r²SCAN+rVV10 gives PbPdPaSe3 [P21/m] a hole density of states mass of 12 m_e, an effective density of valence states at 300 K of 1.1e+21 per cm³ and a distance to the next valence band of its spin of 0.01 eV.

r²SCAN+rVV10 gives TlAgThSe3 [Cmcm] an electrons per atom (filled shells, Th 5f) of 0.6, a band centre from the valence band top (filled shells, Th 5f) of -1.18 eV, an electrons per atom (filled shells, Se 4p) of 4.5 and a band centre from the valence band top (filled shells, Se 4p) of -2.03 eV.

r2SCAN predicts that Y2Pt [Pnma] has an interband ε2 (0.5 eV) of 64, an interband ε2 (0.75 eV) of 35, an interband ε2 (1 eV) of 19, an interband ε2 (1.25 eV) of 14, an interband ε2 (1.5 eV) of 17 and an interband ε2 (2 eV) of 19.

r2SCAN predicts that Y6GeTe2S3 [C2/m] has an elastic constant (C44) of 65.1 GPa, an elastic constant (C55) of 65.9 GPa, an elastic constant (C66) of 47.0 GPa, an elastic constant (C15) of -18.8 GPa, an elastic constant (C25) of 19.6 GPa and an elastic constant (C35) of 0.0 GPa.

r2SCAN gives CoRh2Pt8 [C2/m] a volume of 14.8 Å³ per atom.

r²SCAN shifted to the HSE06 gap gives SrScSi4N7 [P63mc] an onset of direct absorption at 1 per μm of 4.58 eV, a calculated onset above band gap of 0.24 eV, an onset of direct absorption at 10 per μm of 4.91 eV, a direct absorption at 589 nm of 0.00 per μm and an efficiency of an ideal solar cell 0.5 μm thick by direct absorption of 0.0 %.

r2SCAN predicts that GdRuC2 [Cmcm] has a quadrupole coupling size (Ru) of 95.9 MHz, a highest NQR line (Ru) of 26.1 MHz, a field gradient Vzz (C) of -2.55 ×10²¹ V/m² and a field gradient's asymmetry (C) of 0.53.

r2SCAN predicts that Pb4ZrTi3O12 [I4mm] has an electron mass (in the ab plane) of 0.72 m_e.

r2SCAN predicts that BaMg6Au4 [P-6m2] has a width of hyperbolic range of 0.00 eV and a mean interband ε2 from 800 to 2500 nm of 52.

r2SCAN gives CsGa3 [I-4m2] a bulk modulus of 36 GPa.

r²SCAN+U gives SrCuNiF6 [C2] a shear modulus of 24.4 GPa, a Young's modulus of 65.8 GPa, a Poisson ratio of 0.35, a density of 4.27 g/cm³, a hydrostatic bulk modulus of 71.4 GPa and a universal anisotropy index of 1.7.

r2SCAN predicts that Ca8LaPt6 [R-3] has a reflectance (450 nm) of 43 %, a reflectance (550 nm) of 29 %, a reflectance (633 nm) of 47 % and a reflectance (650 nm) of 52 %.

r2SCAN predicts that V4Cr3Ni [Pmmm] has a magnetisation of 0.048 T and a spin polarisation at Fermi level of 65 %.

r2SCAN predicts that Mg4GaSn2 [P1] has a nearest neighbours (Mg–Ga) of 2.76 Å, a nearest neighbours (Ga–Sn) of 2.88 Å and a nearest neighbours (Mg–Sn) of 2.92 Å.

r2SCAN gives DyHoCF2 [P3m1] (remark: 4f levels left out) an energy above hull of 0.0 meV/atom and a density of 8.69 g/cm³.

r2SCAN predicts that YSc4Rh5 [P4/mmm] has a resistivity times mean free path along worst axis of 19.0 ×10⁻¹⁶ Ω m².

r2SCAN predicts that Ni7AlSi2 [I4/mmm] has a unscreened plasma energy of free electrons of 3.57 eV, a least unscreened plasma energy over polarisations of 3.36 eV, a lowest plasmon of 18.19 eV, a plasmonic quality −ε1/ε2 at 633 nm of 0.55, a sunlight absorbed by an opaque piece of 36 % and a daylight through a 10 nm film of 28 %.

r²SCAN+U gives SrMg14FeO16 [Pmmm] a gap slope with pressure of 35.8 meV/GPa, a calculated gap slope with log volume of -5.55 eV, a log moment slope with log volume of 0.03 and a hydrostatic bulk modulus of 155 GPa.

r2SCAN gives ScPd5Zn2 [I4/mmm] a colour CIELAB (L*) of 78, a colour CIELAB (a*) of 0.00, a colour CIELAB (b*) of -7 and a colour CIELAB (C*) of 7.

r2SCAN gives LaAg4Al2 [I4/mmm] a bulk modulus of 94 GPa.

r²SCAN+rVV10 predicts that Mg2SiTe4 [Pnma] has an electron density of states mass of 1.0 m_e, an effective density of conduction states at 300 K of 2.6e+19 per cm³, a distance to the next conduction band of 0.34 eV, a hole mass of 0.74 m_e, a hole density of states mass of 0.74 m_e and an effective density of valence states at 300 K of 1.6e+19 per cm³.

r²SCAN+U+rVV10 predicts that V2OF7 [Pc] has a volume of 11.5 Å³ per atom.

r2SCAN gives Au3GaAl2 [P21/m] a field gradient Vzz (Ga) of -6.68 ×10²¹ V/m², a field gradient's asymmetry (Ga) of 0.25, a quadrupole coupling size (Ga) of 27.6 MHz and a highest NQR line (Ga) of 14.0 MHz.

r2SCAN predicts that V5Ni4Pd [P4/mmm] has an elastic constant (C11) of 347 GPa, an elastic constant (C12) of 73.1 GPa, an elastic constant (C13) of 154 GPa, an elastic constant (C33) of 334 GPa, an elastic constant (C44) of 130 GPa and an elastic constant (C66) of 29.4 GPa.